Calculated properties

| formula | symmetry | system | method | remark | result |
|---|---|---|---|---|---|
| an O dangling bond (backed by one Si) near the interface of amorphous SiO2 on monolayer MoS2 | - | 1.1 Å into the amorphous SiO2 from interface 2, total charge 0, reaction: O-H + H′2 → O-H′ + HH′ | HSE06+D3(BJ) | one path at one site in one model; this method missed its lab check | ΔE$_{IS}$ relative to a lone neutral passivated DB and H$_{2}$ gas -0.16 eV; energy of the transition state with respect to a lone neutral passivated site and a free H$_{2}$ molecule 2.87 eV; FS energy vs. lone neutral passivated center and H$_{2}$(g) -0.14 eV |
| MeCpH → MeCp + H step on Ir(100), all species adsorbed | - | MeCpH: 1-methylcyclopentadiene | optB88-vdW//rev-vdW-DF2 | the same calculation in rev-vdW-DF2 missed its lab check | activation energy from the adsorbed reactant 0.39 eV; energy of the activated complex relative to the reactant in the gas phase -2.57 eV |
| 4-atom rhenium nucleus on the surface of monolayer WS$_{2}$ | - | lowest-energy isomer identified, without surface reaction | HSE06+D3(BJ)//r²SCAN+rVV10 | the same calculation in r2SCAN+rVV10 missed its lab check; the intact adatom is only metastable; rests on an intact structure that is metastable against reacting with the surface | cluster binding energy per atom vs. separated adatoms on the surface (positive = bound) 2.65 eV |
| MgO | Fm-3m | B on Mg's site next to Sc on Mg's site, charge +2, atom: O with 1 B at 1.41 Å and 4 Mg at 2.18 to 2.25 Å, 1.4 Å from the defect | r²SCAN ΔSCF | such values missed their lab check | O 1s BE shift vs. pristine crystal 2.68 eV; initial-state contribution to the O 1s core-level shift relative to the perfect crystal 2.54 eV; final-state relaxation contribution to the O 1s BE shift from the perfect-lattice value 0.14 eV |
| (0001) slab in vacuum with 7 cation layers cleaved from bulk wurtzite GaN (space group P6_3mc) | - | 2×2 cell, 3 OH⁻ on the positive face and 3 H⁺ on the negative face, 1 In substituting Ga per 35 Å² cell, dopants in the middle layers | LDA on r²SCAN+rVV10 geometries | not checked against measurements; sensitive to the arrangement of H; its sign can depend on which middle layer the dopants took | vacuum-level step change ΔΔE_vac (doped minus undoped, positive minus negative side of the polarisation) -0.10 eV |
| hydrogen interstitial in low-density a-InGaZnO$_{4}$ with a density of 5.53 g cm⁻³ | - | number of atoms: 168, sample index: 5 | r²SCAN + transition-state theory | a learned potential made the glass; the activation energy is too high, to judge by measurements | log10 of the defect diffusivity in cm²/s, charge +1, 100 °C -20.4 |
| cubic diamond (C) | - | interstitial C, charge state -2, Cs symmetry | PBEsol at r²SCAN's lattice | the structure may be metastable in r2SCAN | d$_{min}$(C–C) at the defect 1.339 Å |
| regular Si-Si bond with added F near the interface of SiO$_{2}$ on Si$_{0.75}$Ge$_{0.25}$(001) strained to Si | - | 1.6 angstroms inside the Si$_{0.75}$Ge$_{0.25}$ from interface 1 | HISS | one site in one model; not checked against measurements | binding energy of F relative to a free F atom (positive if bound), charge state +1 before and after binding 5.51 eV; F BE w.r.t. isolated atom (Fermi level at Si$_{0.75}$Ge$_{0.25}$ VB maximum, positive = bound) 4.49 eV; BE w.r.t. free F atom (positive = bound, midgap E$_{F}$ in Si$_{0.75}$Ge$_{0.25}$) 3.90 eV |
| amorphous In-Zn oxide (In:Zn = 5:1) | - | O atom (bonded to 3 In at 2.07 to 2.14 Å), defect-free, quenched sample 4 | r2SCAN | such values missed their lab check; a learned potential made the glass | ¹⁷O quadrupole coupling constant (C_Q) 5.31 MHz; asymmetry parameter η of the electric field gradient tensor 0.41 |
| zinc-blende InAs | F-43m | Nb incorporated on the In sublattice, q = +1, 1 unpaired spin, defect density 1e20 cm⁻³, RTA at 300 K without phonon-carrier scattering | r²SCAN + T-matrix and Boltzmann transport | this method missed its lab check on dopants that give free carriers; the defect's scattering is probably a little low; leaves out scattering by the defect's spin or reorientation; the host's gap nearly or wholly closes in this functional; sensitive to a small gap between the defect's levels | frequency below which phonons carry 50% of the heat 0.96 THz; Λ$_{ph}$ at 50% cumulative κ$_{ph}$ 310 nm |
| monoclinic ZrO$_{2}$(010) slab contacted on both sides by TiN(001), with a surplus of 5.5 O atoms nm⁻² | - | interstitial B (1.2 Å outside the electrode's outer plane; nearest its centre are B at 0.0 Å, O at 1.4 Å and O at 1.4 Å) in a stack | PBEsol on r²SCAN geometries | atoms' shifts narrowly missed their lab check; one small model of the interface; includes a wider rearrangement of the stack | defect-induced O 1s XPS binding energy shift in the initial-state approximation for the one atom of the lower-valued of 2 types located 1.4 Å from the center of the defect 0.69 eV; defect-induced O 1s XPS binding energy shift in the initial-state approximation for the one atom of the higher-valued of 2 types located 1.4 Å from the center of the defect 0.76 eV; change in initial-state N 1s binding energy caused by the defect at one atom 1.4 Å from its centre 0.26 eV; change in initial-state Ti 2p binding energy caused by the defect at one atom 2.4 Å from its centre -0.78 eV; change in initial-state Ti 2p binding energy caused by the defect at one atom 2.5 Å from its centre -0.32 eV; defect-induced Ti 2p XPS binding energy shift in the initial-state approximation for the one atom of the lower-valued of 2 types located 2.9 Å from the center of the defect -0.53 eV |
| CpCo(CO)2/purge/SiH$_{4}$/purge sequence for thermal CoSi$_{2}$ ALD on the Co/Si-terminated CoSi$_{2}$(110) substrate | - | doses: 10 Pa for 2 s then 100 Pa for 10 s, with 5 s purges | a mean-field microkinetic model on r²SCAN+rVV10//rev-vdW-DF2 (worse than guessing on published processes) | this model missed its lab check; the precursor already loosens a ligand as it lands; the model has no sink for the precursor's carbon, so any that stays limits growth; no growth of CoSi2; that may be false, as this functional puts deposition too far uphill | net Co growth per cycle at 100 °C 0.00 atoms/nm²; net Si growth per cycle at 100 °C 0.00 atoms/nm² |
| gaseous GeClI3 | - | name: chlorotriiodogermane | binary-encounter-Bethe (BEB) theory on G0W0 levels//ωB97X-D3(BJ) | not checked against measurements | total ionisation cross section σ$_{ion}$ for 70 eV electrons 22.5 Å²; total ionisation cross section σ$_{ion}$ for 100 eV electrons 20.6 Å²; total ionisation cross section σ$_{ion}$ for 200 eV electrons 14.9 Å²; total ionisation cross section σ$_{ion}$ for 500 eV electrons 8.16 Å²; total ionisation cross section σ$_{ion}$ for 1000 eV electrons 4.80 Å² |
| polar orthorhombic (Pca21) HfO2 with Al on 6.25% of the cation sites and Mo on 3.12% of the cation sites | - | stress-free, one quasi-random Hf29Al2MoO64 cell | HSE06 | - | mean static relative permittivity at constant strain 23.7; static dielectric constant along the long a axis at fixed strain 18.8; constant-strain static dielectric constant, b-axis component 26.4; κ along the polar axis c (static, fixed strain) 26.0 |
| amorphous In-Ga oxide (In:Ga = 1:5) | - | O atom (bonded to 3 Ga; 2.69 Å from the defect) at an O vacancy holding one H (charge +1; as H on metal; the missing O was bonded to 3 Ga; nearest metals Ga at 1.8 Å, Ga at 2.0 Å, Ga at 2.1 Å, Ga at 3.1 Å and Ga at 3.6 Å) | r2SCAN | such values missed their lab check; a learned potential made the glass; the sign means little, as η is near 1 | ¹⁷O quadrupole coupling constant (C_Q) 4.23 MHz; asymmetry parameter η of the electric field gradient tensor 0.98 |
| TiBr$_{4}$* dissociation to TiBr$_{3}$* + Br* over H-precovered (17.6 nm⁻²), Si-terminated C54-TiSi$_{2}$(111) | - | periodic surface cell of 1.36 square nanometres | harmonic transition-state theory on r²SCAN+rVV10//rev-vdW-DF2 | the same calculation in rev-vdW-DF2 missed its lab check on clean surfaces' barriers; the layer has a lower arrangement that the search missed; the surface itself rearranges; the search may have missed a lower arrangement of the layer; may include a further rebuilding of the surface; may be too fast, as any rise to the separated fragments isn't counted | log₁₀ of the reaction probability per gas-surface collision at 300 °C, without blocking by the layer -6.4 |